First-principles data

Calculations on wurtzite zinc oxide with DD-RSH-CAM with spin-orbit coupling yield a calculated excess of the least direct gap over the band gap by DD-RSH-CAM of 0.00 eV and an inverse range of the screening of 1.39 Å⁻¹.